Calculated properties

| compound | case | method | remark | result |
|---|---|---|---|---|
| CH3C(ads) on NiSi(111), mixed Ni–Si termination | in-plane cell area 1.16 nm² | r2SCAN+rVV10//rev-vdW-DF2 | not checked against measurements; the surface itself rearranges; at best metastable in rev-vdW-DF2; a forced packing, past saturation | integral formation energy per adsorbate at 11.2 nm⁻², CH4(g)/H2(g) references 2.84 eV |
| N* adlayer on Si-terminated ZrSi2(021) (cell axes c < a < b) | in-plane cell area 0.92 nm² | optB88-vdW//rev-vdW-DF2 | not checked against measurements; the surface itself rearranges; lies above a mixture of thinner and denser layers in rev-vdW-DF2 | E_f per adsorbate at 6.6 nm⁻² (average, referenced to N2(g)) -1.07 eV; E_f per adsorbate at 8.7 nm⁻² (average, referenced to N2(g)) -1.03 eV; E_f per adsorbate at 10.9 nm⁻² (average, referenced to N2(g)) -1.12 eV; E_f per adsorbate at 16.4 nm⁻² (average, referenced to N2(g)) -1.11 eV |
| adlayer of atomic Si on Mo/Si-terminated tetragonal MoSi2(110) | in-plane cell area 1.25 nm² | optB88-vdW//rev-vdW-DF2 | not checked against measurements; lies above a mixture of thinner and denser layers in rev-vdW-DF2 | integral formation energy per adsorbate at 5.6 nm⁻², SiH4(g)/H2(g) references -0.29 eV; integral formation energy per adsorbate at 8.0 nm⁻², SiH4(g)/H2(g) references -0.26 eV |
| CN(ads) on HfN(100), mixed Hf–N termination | in-plane cell area 1.03 nm² | rev-vdW-DF2 | not checked against measurements; the surface itself rearranges | ΔEf per adsorbate at θ = 7.8 nm⁻² (ref. CH4(g), NH3(g), H2(g)) 1.91 eV |